DFT results

formula, case, theory, remark, result
the aqueous cleavage of the Si-O bond of Si(OH)3-OH by H3PO4, "no further explicit waters, etchant at 1 mol/L, an alternative to the lowest path found, associative path", r2SCAN-D4/SMD//B3LYP-D4, this method missed its lab check, Gibbs energy of activation at 25 °C taken as the largest increase from the reactants or any preceding minimum 52.8 kJ/mol
"Sc-O bond breaking by H2O2(aq), without O-O scission, in Sc2O3 modeled as a Sc(OH)2(H2O)-OSc(OH)2(H2O) cluster", "microsolvated by 3 additional H2O, etchant at 1 M, associative route (new group binds the metal first), not the lowest identified", ωB97M-V/SMD//B3LYP-D4, "this method missed its lab check; the metal has fewer neighbors than in many solids, so may react far more easily than its film; the metal may hold too few waters; ωB97M-V's barriers on metals are below measured ones; forms with a further bridge, which can be much lower, were left out", Gibbs energy of activation at 25 °C taken as the largest increase from the reactants or any preceding minimum 52.1 kJ/mol
Zn–Se bond cleavage in Zn(OH)(H2O)2-SeH (a cluster model of ZnSe) by HBr in aqueous solution, "3 more explicit waters, c(etchant) = 1 mol/L, etchant preassembled, direct reaction with no adduct, alternative to the lowest route found", r2SCAN-D4/SMD//B3LYP-D4, "this method missed its lab check; the metal has fewer neighbors than in many solids, so may react far more easily than its film; the metal may hold too few waters; ωB97M-V's barriers on metals are below measured ones", Gibbs energy of activation at 25 °C taken as the largest increase from the reactants or any preceding minimum 58.1 kJ/mol
cleavage of the Si–Ge bond by aqueous HF2⁻ in the Si(GeH3)(OH)2-GeH3 cluster model of SiGe, "4 added explicit waters, c(etchant) = 1 mol/L, along the associative path", r2SCAN-D4/SMD//B3LYP-D4, this method missed its lab check; ωB97M-V's barriers for Ge and SiGe are far above those from measured etch rates, Gibbs energy of activation at 25 °C taken as the largest increase from the reactants or any preceding minimum 36.8 kJ/mol; log10 of the reaction rate per bond in 1/s from the Eyring equation at 25 °C with 1 M etchant 6.3